DFT results

crystal  space group  system  method  result
Sc4PdZnAl2  R-3m  neutral zinc monovacancy, 32 atoms per supercell, pure elements as reference  PET-MAD-S 1.6 (machine-learned potential)  formation energy 1.73 eV
La8P3NTe4  R-3m  neutral tellurium monovacancy (site 2 of 2), 32 atoms per supercell, pure elements as reference  r2SCAN  formation energy 4.18 eV
InSbSe2  R-3m  phosphorus-for-selenium substitution, 1/14 substitution  PBEsol  ΔE_sub 0.71 eV
TiTa2Ru6Al3  P-3m1  -  PBEsol  enthalpy of formation -0.73 eV/atom